Calculated properties

Sn2Pb3Se2Te3 in I4mm, +1.5% uniaxial strain along [110] by DFT-PBE (remark: doubtful: the gap is so narrow that the bands may be inverted) → electron effective mass 0.48 m₀